First-principles data

compound & system & functional & remark & B$_{H}$ [GPa] & Hill average of the shear modulus, μ$_{H}$ [GPa] \\
\hline
Te-substituted Pca2₁ Hf$_{0.5}$Zr$_{0.5}$O$_{2}$, 12.5% of cation sites & zero external stress, random alloy modelled by one Hf$_{14}$Zr$_{14}$Te$_{4}$O$_{64}$ SQS & PBEsol & not checked against measurements & 199 & 99 \\
Pca2₁ Hf$_{0.5}$Zr$_{0.5}$O$_{2}$ with 9.38% Pb on cation sites, compensated by vacancies on 4.69% of O sites & zero external stress, random alloy modelled by one Zr$_{15}$Hf$_{14}$Pb$_{3}$O$_{61}$ SQS & r2SCAN+rVV10 & not checked against measurements & 168 & 89 \\
polar orthorhombic ZrO$_{2}$ (space group Pca2_1) with 6.25% of the cations replaced by Lu and 6.25% by Ta & zero external stress, random alloy modelled by one Zr$_{28}$Lu$_{2}$Ta$_{2}$O$_{64}$ SQS & HSE06 & not checked against measurements & 204 & 107 \\
Hf$_{0.5}$Zr$_{0.5}$O$_{2}$ in the polar orthorhombic Pca2_1 structure with Gd replacing 12.5% and Ti replacing 6.25% of the cations, charge-balanced by vacancies on 3.12% of the O sites & zero external stress, random alloy modelled by one Hf$_{13}$Zr$_{13}$Gd$_{4}$Ti$_{2}$O$_{62}$ SQS & PBEsol & not checked against measurements; the polar phase is strongly distorted & 203 & 87 \\
polar orthorhombic (Pca21) ZrO2 with S on 3.12% of the anion sites & relaxed lattice, Zr$_{32}$O$_{62}$S$_{2}$ simulation cell & PBEsol & not checked against measurements & 198 & 95 \\
Pca2₁ Hf$_{0.5}$Zr$_{0.5}$O$_{2}$ with 6.25% B on cation sites, compensated by vacancies on 1.56% of O sites & zero external stress, random alloy modelled by one Hf$_{15}$Zr$_{15}$B$_{2}$O$_{63}$ SQS & r2SCAN & not checked against measurements; uncertain, as one strain is very soft & 191 & 86 \\
Pca2₁ HfO$_{2}$ with 6.25% Eu on cation sites, compensated by vacancies on 1.56% of O sites & zero external stress, random alloy modelled by one Hf$_{30}$Eu$_{2}$O$_{63}$ SQS & HSE06 & not checked against measurements & 208 & 107 \\
Zr-substituted Pca2₁ HfO$_{2}$, 50% of cation sites & zero external stress, random alloy modelled by one Hf$_{16}$Zr$_{16}$O$_{64}$ SQS & PBEsol & not checked against measurements & 215 & 109 \\